Ba24Sr11AlO36 (space group Pm) was studied in r2SCAN0, where its density ρ equals 5.70 g/cc and its decomposition energy (negative if stable) equals 58 meV atom⁻¹.
Within r²SCAN, In10Si2O19 (space group Pm) is found to have a density ρ of 5.59 g/cc, a decomposition energy (negative if stable) of 206 meV atom⁻¹ and a cohesive energy E_c of 4.69 eV atom⁻¹.